With hybrid DFT (HSE06), we obtain for Ni2AgAl4 in R3m a calculated band gap of 0.0 eV.
With DFT (r2SCAN), we obtain for InF$_{3}$ in R-3c ((0001) in-plane biaxial strain of -2%) a conduction-band effective mass of 0.49 m₀.